Computed values

4H-SiC [P63mc], vacancy of C next to interstitial H, on the quasi-cubic site of C, net spin 1 μB at charge 0 and 0 μB at charge -1 / r²SCAN (remark: such barriers missed their lab check, and real ones can be far lower) / classical barrier to electron trapping by the defect in charge state 0, from configuration-coordinate curves 0.00 eV / Marcus electron-capture barrier, q = 0 0.00 eV / hole capture barrier from Marcus theory (initial charge state -1) 1.84 eV
cubic Y2O3 [Ia-3], Fe on Y's site, on the Y site with 6 O neighbours at a mean 2.28 Å, net spin 5 μB at charge 0 and 4 μB at charge -1 / r²SCAN (remark: such barriers missed their lab check, and real ones can be far lower) / classical barrier to electron trapping by the defect in charge state 0, from configuration-coordinate curves 0.13 eV / Marcus electron-capture barrier, q = 0 0.10 eV
m-ZrO2, chlorine-on-oxygen substitution, O site, CN = 3 (Zr), d_avg = 2.09 Å, M = 1 μB (q = +2), 0 μB (q = +1) / HISS (remark: one charge is never the lowest (negative U); the host also self-traps holes; from an extrapolated curve; such barriers missed their lab check, and real ones can be far lower) / E_b,p (classical, CC diagram, q = +1 before capture) 0.05 eV / hole capture barrier from Marcus theory (initial charge state +1) 0.05 eV
c-In2O3, defect pair of a zinc-on-indium substitution and a missing indium atom, In sites with 6 O ligands, mean bond length 2.18 Å, and 6 O ligands, mean bond length 2.19 Å, net spin moment 0 μB when the charge is -2 and 1 μB when it is -3, metastable geometry at charge -2 / HSE06 (remark: one charge is never the lowest (negative U); a lower electronic state was found; the pair isn't bound at some charges; one vibration describes it poorly; the host also self-traps holes; such barriers missed their lab check, and real ones can be far lower) / E_b,p (classical, CC diagram, q = -3 before capture) 0.02 eV
baddeleyite-type HfO2, defect pair of a silicon-on-hafnium substitution and a missing oxygen atom, O site, CN = 3 (Hf), d_avg = 2.08 Å, M = 0 μB (q = +2), 1 μB (q = +1) / r²SCAN (remark: one charge is never the lowest (negative U); such barriers missed their lab check, and real ones can be far lower) / classical barrier to electron trapping by the defect in charge state +2, from configuration-coordinate curves 0.00 eV / Marcus electron-capture barrier, q = +2 0.00 eV
diamond cubic Si [Fd-3m], In on Si's site next to interstitial Fe, net spin 4 μB at charge +1 and 3 μB at charge 0 / HISS (remark: from an extrapolated curve; such barriers missed their lab check, and real ones can be far lower) / E_b,p (classical, CC diagram, q = 0 before capture) 0.11 eV
HfZrO4 [Pc], W on Hf's site next to interstitial H, net spin 1 μB at charge +2 and 2 μB at charge +1, in a metastable form at charge +1 / HISS (remark: the pair isn't bound at some charges; such barriers missed their lab check, and real ones can be far lower) / classical barrier to electron trapping by the defect in charge state +2, from configuration-coordinate curves 0.77 eV / Marcus electron-capture barrier, q = +2 0.74 eV
GaAs, defect pair of a missing arsenic atom and hydrogen in an interstitial position, total magnetization 0 μB (charge 0) and 1 μB (charge -1), defect in a metastable atomic configuration at charges 0 and -1 / HISS (remark: one charge is never the lowest (negative U); such barriers missed their lab check, and real ones can be far lower) / classical barrier to electron trapping by the defect in charge state 0, from configuration-coordinate curves 0.03 eV